Simulation summary

We ran rev-vdW-DF2//r²SCAN+rVV10 on the reaction GaCH3(g) + H* → GaH(CH3)* (insertion in a surface bond) at a surface Ge atom on H-covered Ge(111) (1.25 nm² cell) (remark: not checked against measurements) and found that its adsorption energy before reaction (negative if bound) is -0.24 eV and its energy change on going from the separated reactants to the product is -1.23 eV.
We ran ωB97M-V//r²SCAN+rVV10 on the reaction O-Cu(dmap)* + H2 → O-CuH* + Hdmap (co-reactant's ligand exchange; following O-H* + Cu(dmap)2 → O-Cu(dmap)* + Hdmap; the grafted Cu is bonded to one O and one OH of the surface; dmap = 1-dimethylamino-2-propoxo) on α-cristobalite SiO2(101) with 4.9 single Si-OH groups per nm² (1.63 nm² cell) (remark: not checked against measurements; the reference surface relaxed to a lower form) and found that its adsorption energy before reaction (negative if bound) is -0.06 eV, its reaction energy from separated reactants to separated products is 1.90 eV, its product-complex energy relative to the separated reactants (products adsorbed, not yet desorbed) is 0.36 eV and its E_des (product) is 1.54 eV.
When the etch step (*Si)3Si(OCH3) + HCl(g) → (*Si)2SiCl(OCH3) + *SiH (HCl breaking the Si-Si back bond) on hydrogen-terminated silicon (111) with one Si-H bond per top-layer atom (1.15 nm² cell) is calculated with rev-vdW-DF2//r²SCAN+rVV10 (remark: not checked against measurements), the reactant adsorption energy (negative if bound) is -0.35 eV and the E_rxn (product minus isolated reactants) is -0.12 eV.